Calculated properties

* Ag₂Bi₂ZrO₄Se₂ (I4/mmm), (001) plane strained biaxially by +1.5%, remaining dimensions unchanged: r²SCAN electron band mass 0.22 m0